Simulation summary

At the r²SCAN+rVV10 level, the etch step *InCl2 + Cl2(g) → *InCl2-Cl + Cl (on 1 As) (Cl2 splitting its Cl-Cl bond; once the site has reacted with 2 Cl2) on clean InAs(110) slab (1.57 nm² cell) (remark: the saddle covers only a later part of the step; the saddle may be that of another motion) shows an In-Cl separation at the saddle point (bond formed in the reaction) of 6.74 angstrom, a Cl-Cl distance at the transition state, a bond that the reaction breaks of 2.12 angstrom and a lower limit of the imaginary vibrational frequency at the transition state of 16 cm^-1.